[RPBE] Cl diffusion in bulk hcp Ru (remark: the same calculation in r2SCAN missed its lab check): energy of the substitutional Cl above the most stable state of Cl there = 0.00 eV, energy of the pair of substitutional Cl and a vacancy on Ru sites above the most stable state of Cl there = 1.21 eV, energy of the Cl interstitial or interstitialcy above the most stable state of Cl there = 3.00 eV
[r²SCAN] bulk diffusion of Cl in Rh (remark: this method missed its lab check): energy of the substitutional Cl above the most stable state of Cl there = 0.00 eV, energy of the pair of substitutional Cl and a vacancy on Rh sites above the most stable state of Cl there = 0.44 eV, energy of the Cl interstitial or interstitialcy above the most stable state of Cl there = 2.51 eV